Formula & Case & Functional & Remark & Result \\
\hline
clean Co(0001) & surface Co atom (bonded to 9 Co, and to W of the adsorbate; 0.1 Å below the adsorbate-free surface's top heavy atom) beside the adsorbed product of the step WCl5 → WCl4* + Cl*, areal coverage of 1.19 per square nanometer & RPBE ΔSCF on r²SCAN+rVV10 geometries & its lab check passed, but had no case like this; the program warned about the relaxation's electronic state; the product may have lower forms; about the mean of a spin-split line & Co 2p3/2 binding energy shift relative to the substrate peak 0.31 eV \\
adsorbate-free (111) surface of CoSi2 with Si/Co/Si as its top three atomic layers & surface Co atom (bonded to 7 Si, and to Ru of the adsorbate; 0.7 Å below the adsorbate-free surface's top heavy atom) beside intact adsorbed RuO4, areal coverage of 0.91 per square nanometer & r²SCAN ΔSCF on r²SCAN+rVV10 geometries & its lab check passed, but had no case like this; partly dissociated, with a bond stretched by over 18%; may be in another magnetic state; at best metastable, as a reacted form is lower; a bond of the surface opens & Co 2p3/2 binding energy shift relative to the substrate peak -0.56 eV; Co 2p3/2 core-level shift excluding final-state screening, relative to the same line of the substrate 0.05 eV; Co 2p3/2 final-state shift vs. the substrate line -0.61 eV \\